Calculated properties

| Compound | Case | Theory | Remark | Arrhenius activation energy Ea with the adsorbed state as initial state, T = 250 °C [eV] | log10 of the first-order rate constant for reaction of the adsorbed species, in s⁻¹, at 250 °C | log10(k_−1/s⁻¹) for the reverse step at 250 °C | log10 of the site-normalized forward reaction rate in s⁻¹ at 250 °C, treating the reaction as irreversible |
|---|---|---|---|---|---|---|---|
| clean (0001) surface of ruthenium | reaction HfCl4 → HfCl3* + Cl* at a full inhibitor layer of benzenethiol (bound by PhSH → C6H5* + S* + ½ H2; 1.9 per nm²), less one molecule per cell,, 1.57 nm² supercell, gas pressure 10 Pa | transition-state theory on rev-vdW-DF2//r2SCAN+rVV10 | not checked against measurements; with estimated vibrations | 0.24 | 10.8 | 9.2 | 4.1 |